DFT results

triclinic MnHg2CsBr8 [P-1] by r²SCAN+U+rVV10 → number of 4p electrons per bromine atom in filled states 5.5, occupied Br 4p band center relative to the valence band maximum -1.77 eV